Computed values

r2SCAN run on Mn2Ni9Al (#123) finished: product of resistivity and electron mean free path along the least favourable axis = 12.7 ×10⁻¹⁶ Ω m², spin polarization of the current = 56 %
r2SCAN run on BaPdCu2 (#160) finished: product of resistivity and electron mean free path along the least favourable axis = 31.1 ×10⁻¹⁶ Ω m²
r2SCAN run on Ca3Au3Sn (#12) finished: product of resistivity and electron mean free path along the least favourable axis = 55.4 ×10⁻¹⁶ Ω m²
r2SCAN+rVV10 run on La8Ge3SbTe4 (R-3m) finished: product of resistivity and electron mean free path along the least favourable axis = 53.5 ×10⁻¹⁶ Ω m²
r2SCAN run on RhIr2Ga8 (#12) finished: product of resistivity and electron mean free path along the least favourable axis = 31.4 ×10⁻¹⁶ Ω m²
r2SCAN run on Ba8In3Ga2 (#65) finished: product of resistivity and electron mean free path along the least favourable axis = 53.1 ×10⁻¹⁶ Ω m², spin polarization of the current = -38 %
r2SCAN run on Cu2TeS (R3m) finished: product of resistivity and electron mean free path along the least favourable axis = 13.1 ×10⁻¹⁶ Ω m²
r2SCAN run on HfRh3Ga2 (P-3m1) finished: product of resistivity and electron mean free path along the least favourable axis = 25.1 ×10⁻¹⁶ Ω m²
r2SCAN run on DyPtAl (#62) finished: product of resistivity and electron mean free path along the least favourable axis = 26.0 ×10⁻¹⁶ Ω m²
r2SCAN run on Sr2TiIrO6 (#12) finished: product of resistivity and electron mean free path along the least favourable axis = 29.2 ×10⁻¹⁶ Ω m², spin polarization of the current = -100 %
r2SCAN run on ErNiP (#194) finished: product of resistivity and electron mean free path along the least favourable axis = 17.5 ×10⁻¹⁶ Ω m²
r2SCAN run on Y3Zn4Si2 (C2/m) finished: product of resistivity and electron mean free path along the least favourable axis = 46.3 ×10⁻¹⁶ Ω m²